Computed values

Task: estimate the DD-r²SCANH result for K2Na2SSe (P4mm).
Answer: calculated largest eigenvalue gap in the neighborhood of the Fermi level 4.417 eV and calculated HOMO-LUMO gap 4.417 eV

Q: What does PBE0 give for the Ag_{Sr} defect in Ba₂SrTeO₆ (R-3) (1/4 substitution)?
A: The calculated largest eigenvalue gap in the neighborhood of the Fermi level is 3.296 eV, the cell spin magnetic moment is 1 Bohr magnetons and the maximum atom-resolved spin moment is 0.413 Bohr magnetons.

Task: estimate the DD-PBE0 result for Cd₃Zn₃Se₂Te₄ (P3m1).
Answer: calculated largest eigenvalue gap in the neighborhood of the Fermi level 1.048 eV and calculated HOMO-LUMO gap 1.048 eV

Q: What does WC give for the P_{O} defect (next to 1 Te) in gamma-tellurium(IV) oxide (P2₁2₁2₁) (6.25% P substitution)?
A: The calculated largest eigenvalue gap in the neighborhood of the Fermi level is 1.200 eV and the calculated HOMO-LUMO gap is 0.519 eV.
In experiments on undoped TeO2 (amorphous), the optical gap is 3.44 eV.